Simulation summary

## β-ZrF4 (100) surface, reaction Zr* + 4 F* + TMEDA(g) → Zr vacancy + ZrF4(TMEDA)(g) (TMEDA = tetramethylethylenediamine) at a top Zr atom (originally bonded to 6 F), 1.54 nm² surface cell
HSE06-D3(BJ)//r²SCAN+rVV10 results
remark: not checked against measurements
overall reaction energy per atom removed: 1.27 eV

## HfF4(100), reaction Hf* + 4 F* + 2 CH4(g) → Hf vacancy + HfF2(CH3)2(g) + 2 HF(g) at a top Hf atom (originally bonded to 6 F), 1.52 nm² surface cell
RPBE//r²SCAN+rVV10 results
remark: r2SCAN+rVV10 missed its lab check on which materials etch
overall reaction energy per atom removed: 5.35 eV

## bulk solid LaF3 (P-3c1), etch reaction LaF3(s) + HCl(g) → LaF2Cl(g) + HF(g)
r²SCAN+rVV10 results
overall reaction energy per atom removed: 4.57 eV

## HfF4(100) with one added HfF4 unit, reaction Hf* + 4 F* + TMEDA(g) → HfF4(TMEDA)(g) (TMEDA = tetramethylethylenediamine) at the added Hf atom (originally bonded to 6 F), 1.52 nm² cell
HSE06-D3(BJ)//r²SCAN+rVV10 results
remark: not checked against measurements
overall reaction energy per atom removed: -0.23 eV